Simulation summary

We ran WC on scandium indium nitride (Sc₃InN₄) [Pm-3m] (remark: doubtful: it includes the strain energy of another functional's geometry) and found that its E_form is -1.46 eV atom⁻¹.
We ran PBEsol on lanthanum silicide (LaSi₂) [I4/mmm] and found that its DOS near EF (about ±0.2 eV) is 0.490 states/eV per atom and its average band velocity magnitude at EF is 6.375 10⁵ m/s.
When NiCu₇ intermetallic [C2/m] (biaxial ε∥ = +1.2%, (001) plane) is calculated with PET-OMat-S (machine-learned potential), the atomic volume is 11.8 Å³ per atom.
We ran PBE on sodium gold bromide (NaAuBr₃) [C2/m] and found that its atomic volume is 32.3 Å³ per atom.
When WMo₂S₄Se₂ [Cm] (+0.75% axial strain in the [010] direction) is calculated with LDA, the computed VBM–CBM gap is 0.74 eV.
When an ultrathin sheet of BSb is calculated with WC, the VBM depth below vacuum is 4.57 eV.
We ran PBE on lanthanum manganese bromide (La₃MnBr₃) [Pm-3m] (AFM, alternating (001) planes) (remark: doubtful) and found that its magnetic moment per atom is 0.00 Bohr magnetons per atom.
When HfSnS4 [Imma] is calculated with PBEsol (remark: without LO-TO splitting), the highest Γ-point phonon frequency is 327 cm⁻¹.